PET-OMat-S (machine-learned potential) gives tetragonal LaCrO4 in I41/a, No. 88 a lowest optical phonon frequency at Γ (imaginary shown as negative) of 104.3 cm-1. MGGAC predicts that tetragonal FeRh2Ge in I4/mmm, No. 139 (UUD spin structure) has a calculated energy band gap of 0.00 eV. PET-OMAD-S (machine-learned potential) predicts that monoclinic AgAlSnS4 in C2, No. 5 has a lowest optical phonon frequency at Γ (imaginary shown as negative) of 34.42 cm-1. HSEsol gives tetragonal Hf6Zn4InPb in I4/mmm, No. 139 (+2% isotropic strain within the (001) plane) a calculated energy band gap of 0.00 eV. DFT-PBEsol predicts that orthorhombic MnB in Cmcm, No. 63 (+1.6% (010) biaxial strain, out-of-plane dimension fixed) has an average nearest-neighbor distance of 1.995 angstrom, a shortest Mn nearest-neighbour distance of 2.172 angstrom and a maximum first-shell bond length around manganese of 2.176 angstrom. HSE12s predicts that hexagonal ordered EuZnGe0.5Sn0.5 in P-6m2, No. 187 (remark: doubtful: it relaxed to a cell whose proportions differ from the given one's by over 8%; without LO-TO splitting) has a maximum zone-center phonon frequency (no LO-TO splitting) of 212 cm-1. DFT-HSE06 gives Mo3Al4 in I4/mmm a cell volume per atom of 15.1 A^3/atom. DFT-HSE06 predicts that rhombohedral NaScTe2 in R-3m, No. 166 has an electron effective mass m* of 0.55 mₑ. DFT-PBEsol gives orthorhombic MoCu5 in Cmmm, No. 65 an E_f of 0.25 eV/atom. DFT-PBEsol gives orthorhombic Mo4Pd3Pt in Fmm2, No. 42 a DOS within ~0.2 eV of EF of 0.824 states/eV per atom. DFT-HSE06 gives PbBi2Ta2O9 in I4/mmm (on the lattice of BaBi2Ta2O9) a strong-absorption edge at α = 10 × 10⁴ cm⁻¹ of 4.702 eV, a reflectance R at λ = 589 nm of 17.27 %, an index of refraction at 589 nm of 2.422, an extinction coefficient at 589 nm of 0.000, an index of refraction at 193 nm of 2.890 and an extinction coefficient at 193 nm of 1.875. WC gives tetragonal Zn4O3S in I-42m, No. 121 a calculated energy band gap of 0.77 eV. optB88-vdW gives trigonal TiSnTaS6 in P3m1, No. 156 a cell volume per atom of 20.9 A^3/atom. DFT (LDA) predicts that monoclinic C10H10F6IN2P in C2/m, No. 12 has a calculated lowest direct bandgap of 3.372 eV. DFT-HSE06 gives trigonal SnSi4C in P3m1, No. 156 (remark: doubtful: it includes the strain energy of another functional's geometry) an E_f of 0.34 eV/atom. DFT-PBEsol gives tetragonal ScAgIn2 in P4/mmm, No. 123 (P4/mmm-ordered, unlike-pair fraction 33%) a DOS within ~0.4 eV of EF of 0.553 states/eV per atom.